{"formula": "zinc-blende SiC", "case": "Te incorporated on the C sublattice (Te_C), q = +1, S = 1/2, no scattering by free electrons or holes", "xc": "r²SCAN + T-matrix and Boltzmann transport", "remark": "this method missed its lab check on dopants that give free carriers; the defect's scattering is probably a little low; leaves out scattering by the defect's spin or reorientation; may not be converged in the phonon mesh", "threshold defect concentration (lowering the lattice thermal conductivity at 300 K by 10%) [cm⁻³]": 1.7e+18, "threshold defect concentration (lowering the lattice thermal conductivity at 300 K by 50%) [cm⁻³]": 4.4e+19}